Computed values

LaZn₂Pt₃ [#65], +1.6% strain applied along the [010] axis by DFT (PBE) (remark: doubtful: the k-mesh, or the interpolation on it, may be too coarse) → density of states within about 0.2 eV of the Fermi level 0.523 states/eV per atom
PtNiSi [#119] by revPBE → density of states within about 0.2 eV of the Fermi level 0.500 states/eV per atom, mean Fermi velocity 5.717 10⁵ m/s
InPbSe₂ [#123] by revPBE+D3(BJ) → density of states within about 0.2 eV of the Fermi level 0.318 states/eV per atom, mean Fermi velocity 5.998 10⁵ m/s
Co₂IrPd₂Si₅ [#99] by DFT (r2SCAN) → density of states within about 0.2 eV of the Fermi level 0.519 states/eV per atom
ZnRh [Pm-3m] by WC → density of states within about 0.2 eV of the Fermi level 0.769 states/eV per atom, mean Fermi velocity 4.778 10⁵ m/s
NbMoRu6 [P4/mmm] by rev-vdW-DF2 → density of states within about 0.2 eV of the Fermi level 1.047 states/eV per atom
CoNiGeSi [#11] by DFT (PBEsol) → density of states within about 0.2 eV of the Fermi level 0.400 states/eV per atom
B27 TiSi, under biaxial strain of +2.25% in the (001) plane by optB88-vdW → density of states within about 0.2 eV of the Fermi level 0.327 states/eV per atom
HfMoN₂ [#187] by DFT (PBE) → density of states within about 0.2 eV of the Fermi level 0.637 states/eV per atom
WGeSi [#107] by DFT (PBE) → density of states within about 0.2 eV of the Fermi level 0.178 states/eV per atom, mean Fermi velocity 4.717 10⁵ m/s, shear modulus (Hill average) 155.0 GPa, Young's modulus (Hill average) 367.0 GPa, elastic constant C11 357.7 GPa, elastic constant C12 122.3 GPa
WVP₂I₂ [#187] by DFT (LDA) → density of states within about 0.2 eV of the Fermi level 1.025 states/eV per atom
Zr₂CSn MAX phase, under biaxial strain of +1.5% in the (0001) plane by DFT (PBEsol) → density of states within about 0.2 eV of the Fermi level 0.380 states/eV per atom, energy relative to the unstrained cell 5.766 meV/atom, mean in-plane stress, positive in tension 3.669 GPa